yttrium palladium selenide (Y2PdSe) (Cmcm) was studied in r2SCAN, where its modulus of rigidity (G) equals 34.9 GPa, its Young's modulus (Y) equals 92.0 GPa, its Poisson's ratio equals 0.32, its ρ_calc equals 6.45 g cm⁻³, its B equals 84.4 GPa and its elastic anisotropy (universal index) equals 0.95.

C16H13ClN2S (P-1) was studied in r2SCAN+rVV10, where its modulus of rigidity (G) equals 5.1 GPa, its Young's modulus (Y) equals 13.2 GPa, its Poisson's ratio equals 0.30, its ρ_calc equals 1.50 g cm⁻³, its B equals 9.7 GPa and its elastic anisotropy (universal index) equals 7.6.

the Rh-In-Sn compound Rh4InSn6 (I-42m) was studied in r2SCAN, where its modulus of rigidity (G) equals 45.7 GPa, its Young's modulus (Y) equals 121 GPa, its Poisson's ratio equals 0.32, its ρ_calc equals 8.89 g cm⁻³, its B equals 114 GPa and its elastic anisotropy (universal index) equals 0.86.

Within r2SCAN, the Sr-Pd-Ga compound Sr3Pd6Ga2 (Im-3m) is found to have a modulus of rigidity (G) of 34.6 GPa, a Young's modulus (Y) of 90.4 GPa, a Poisson's ratio of 0.31, a ρ_calc of 7.51 g cm⁻³, a B of 78.4 GPa and an elastic anisotropy (universal index) of 0.18.

Within r2SCAN+rVV10, La6AsP3Se2 (C2/m) is found to have a modulus of rigidity (G) of 45.1 GPa, a Young's modulus (Y) of 113 GPa, a Poisson's ratio of 0.26, a ρ_calc of 5.72 g cm⁻³, a B of 77.1 GPa and an elastic anisotropy (universal index) of 1.1.

Within r2SCAN, lanthanum ruthenium rhodium phosphide (LaRuRhP2) (I-4m2) is found to have a modulus of rigidity (G) of 54.4 GPa, a Young's modulus (Y) of 143 GPa, a Poisson's ratio of 0.32, a ρ_calc of 7.51 g cm⁻³, a B of 121 GPa and an elastic anisotropy (universal index) of 2.8.

the Ti-Ru-Au compound Ti5Ru4Au (P4/mmm) was studied in r2SCAN, where its modulus of rigidity (G) equals 89.8 GPa, its Young's modulus (Y) equals 235 GPa, its Poisson's ratio equals 0.31, its ρ_calc equals 9.33 g cm⁻³, its B equals 206 GPa and its elastic anisotropy (universal index) equals 0.25.

Within r2SCAN, the Ca-Ni-Al compound Ca3Ni2Al7 (R-3m) is found to have a modulus of rigidity (G) of 52.9 GPa, a Young's modulus (Y) of 128 GPa, a Poisson's ratio of 0.21, a ρ_calc of 3.17 g cm⁻³, a B of 74.5 GPa and an elastic anisotropy (universal index) of 0.04.

Ba2ZnHfS5 (Cmc21) was studied in r2SCAN+rVV10, where its modulus of rigidity (G) equals 27.7 GPa, its Young's modulus (Y) equals 70.5 GPa, its Poisson's ratio equals 0.27, its ρ_calc equals 5.09 g cm⁻³, its B equals 50.8 GPa and its elastic anisotropy (universal index) equals 0.68.

Ba3CoSb2O9 (P63/mmc) was studied in r2SCAN+U, where its modulus of rigidity (G) equals 46.5 GPa, its Young's modulus (Y) equals 123 GPa, its Poisson's ratio equals 0.32, its ρ_calc equals 6.59 g cm⁻³, its B equals 114 GPa and its elastic anisotropy (universal index) equals 0.96.

Experimentally, USi3 (Pm-3m) has a density of 8.15 g/cm³ (cubic, theoretical density). Within r2SCAN, uranium trisilicide (Pm-3m) is found to have a modulus of rigidity (G) of 97.1 GPa, a Young's modulus (Y) of 230 GPa, a Poisson's ratio of 0.19, a ρ_calc of 8.20 g cm⁻³, a B of 122 GPa and an elastic anisotropy (universal index) of 0.12.

Within r2SCAN+rVV10, Y3Te2Se (C2/m) is found to have a modulus of rigidity (G) of 31.3 GPa, a Young's modulus (Y) of 81.9 GPa, a Poisson's ratio of 0.31, a ρ_calc of 6.12 g cm⁻³, a B of 71.1 GPa and an elastic anisotropy (universal index) of 3.6.

the Mg-Cu-Zn compound MgCu4Zn2 (I4/mmm) was studied in r2SCAN, where its modulus of rigidity (G) equals 34.1 GPa, its Young's modulus (Y) equals 93.0 GPa, its Poisson's ratio equals 0.36, its ρ_calc equals 7.19 g cm⁻³, its B equals 113 GPa and its elastic anisotropy (universal index) equals 1.6.

copper sulfide (Cu3S2) (P-421m) was studied in r2SCAN, where its modulus of rigidity (G) equals 30.9 GPa, its Young's modulus (Y) equals 84.2 GPa, its Poisson's ratio equals 0.36, its ρ_calc equals 5.53 g cm⁻³, its B equals 101 GPa and its elastic anisotropy (universal index) equals 0.17.

Within r2SCAN, Ba2Ag2NiO2Se2 (I4/mmm) is found to have a modulus of rigidity (G) of 36.3 GPa, a Young's modulus (Y) of 92.7 GPa, a Poisson's ratio of 0.28, a ρ_calc of 6.89 g cm⁻³, a B of 65.3 GPa and an elastic anisotropy (universal index) of 0.59.

Within r2SCAN, the La-Sc-Ni-Al compound LaScNi2Al4 (Amm2) is found to have a modulus of rigidity (G) of 44.7 GPa, a Young's modulus (Y) of 114 GPa, a Poisson's ratio of 0.27, a ρ_calc of 4.77 g cm⁻³, a B of 76.4 GPa and an elastic anisotropy (universal index) of 1.7.